According to r2SCAN+rVV10, pyrochlore Y2Ti2O7 (Fd-3m) (remark: the highest of several) has a Γ-point LO phonon wavenumber of 740 cm^-1.

At the PBEsol+U, on the crystal relaxed again in that level, rutile manganous fluoride (remark: the highest of several in any direction) shows a Γ-point LO phonon wavenumber of 479 cm^-1.

At the HSE06+D3 level, K2CrO4 (Pnma) (remark: the highest of several in any direction) shows a Γ-point LO phonon wavenumber of 1027 cm^-1.

At the HSEsol level, chalcopyrite copper iron disulfide (remark: the highest of several in any direction) shows a Γ-point LO phonon wavenumber of 405 cm^-1.

At the PBE level, wulfenite (lead molybdenum oxide) (remark: the highest of several in any direction) shows a Γ-point LO phonon wavenumber of 862 cm^-1.

At the r2SCANh level, rutile magnesium difluoride (remark: the highest of several in any direction) shows a Γ-point LO phonon wavenumber of 630 cm^-1.

At the BLYP level, chalcopyrite-type zinc germanium diphosphide (remark: the highest of several in any direction) shows a Γ-point LO phonon wavenumber of 353 cm^-1.

According to HSE06+D3, tetragonal holmium(III) phosphate (HoPO4) (No. 141) (remark: the highest of several in any direction) has a Γ-point LO phonon wavenumber of 1223 cm^-1.

At the B3LYP level, Mg3Al2Si3O12 (Ia-3d) (remark: the highest of several) shows a Γ-point LO phonon wavenumber of 1046 cm^-1.

At the r2SCANh level, PtSe2 (P-3m1) (remark: the highest of several in any direction) shows a Γ-point LO phonon wavenumber of 237 cm^-1.

At the RPBE level, rutile zinc(II) fluoride (No. 136) (remark: the highest of several in any direction) shows a Γ-point LO phonon wavenumber of 437 cm^-1.

According to r2SCAN, delafossite copper(I) gallium oxide (remark: the highest of several in any direction) has a Γ-point LO phonon wavenumber of 755 cm^-1.

At the LDA level, rock-salt europium monoselenide (remark: the same as its TO mode, since it is a metal in this method) shows a Γ-point LO phonon wavenumber of 160 cm^-1. In experiments on EuSe (Fm-3m), the zone-centre LO phonon is 182 cm⁻¹ (cubic, 300 K, IR measurement).

At the PBE0 level, wurtzite cadmium monosulfide (remark: the highest of several in any direction) shows a Γ-point LO phonon wavenumber of 299 cm^-1. When it is measured, the zone-centre LO phonon is 306 cm⁻¹ (wurtzite, A1).

At the RPBE level, rutile tin(IV) oxide (No. 136) (remark: the highest of several in any direction) shows a Γ-point LO phonon wavenumber of 660 cm^-1.

According to revPBE, trigonal rubidium hexafluorozirconate (Rb2ZrF6) (No. 164) (remark: the highest of several in any direction) has a Γ-point LO phonon wavenumber of 535 cm^-1.

At the r2SCAN+D4 level, zircon-type lutetium vanadate (remark: the highest of several in any direction) shows a Γ-point LO phonon wavenumber of 977 cm^-1.

At the r2SCAN level, LiV3O8 (P21/m) (remark: the highest of several in any direction) shows a Γ-point LO phonon wavenumber of 1065 cm^-1.

According to RPBE, zircon-type neodymium orthovanadate (remark: the highest of several in any direction) has a Γ-point LO phonon wavenumber of 897 cm^-1.

At the HSE06+D3 level, eskolaite (chromium sesquioxide) (remark: the highest of several in any direction) shows a Γ-point LO phonon wavenumber of 770 cm^-1.

According to PBE+D3, RbFeMo2O8 (P-3m1) (remark: D3 may have made this false; the highest of several in any direction) has a Γ-point LO phonon wavenumber of 934 cm^-1.

According to RPBE, zircon-type ScPO4 (I41/amd) (remark: the highest of several in any direction) has a Γ-point LO phonon wavenumber of 1130 cm^-1.

According to PBE0, 3R-copper indium oxide (remark: the highest of several in any direction) has a Γ-point LO phonon wavenumber of 724 cm^-1.

According to r2SCAN, orthorhombic palladium diselenide (remark: the highest of several in any direction) has a Γ-point LO phonon wavenumber of 250 cm^-1.

At the PBE0 level, magnesium aluminium oxide spinel (No. 227) (remark: the highest of several) shows a Γ-point LO phonon wavenumber of 861 cm^-1.

At the optB88-vdW level, NaCl-type lanthanum monosulphide (remark: the same as its TO mode, since it is a metal in this method) shows a Γ-point LO phonon wavenumber of 259 cm^-1.

At the r2SCAN+D3 level, tetragonal barium tungsten oxide (remark: the highest of several in any direction) shows a Γ-point LO phonon wavenumber of 904 cm^-1.

At the r2SCAN+D3 level, 1T-ZrSe2 (P-3m1) (remark: the highest of several in any direction) shows a Γ-point LO phonon wavenumber of 265 cm^-1.

According to r2SCAN+D4, epsilon-iron monosilicide (remark: the highest of several; with PBEsol+U's ε∞) has a Γ-point LO phonon wavenumber of 516 cm^-1.

According to RPBE, wurtzite AlN (P63mc) (remark: the highest of several in any direction) has a Γ-point LO phonon wavenumber of 869 cm^-1. In experiments on it, the zone-centre LO phonon is 916 cm⁻¹.

According to HSE06+D3, alpha-dibismuth tritelluride (remark: the highest of several in any direction) has a Γ-point LO phonon wavenumber of 154 cm^-1.

At the r2SCANh level, xenotime yttrium(III) phosphate (No. 141) (remark: the highest of several in any direction) shows a Γ-point LO phonon wavenumber of 1202 cm^-1.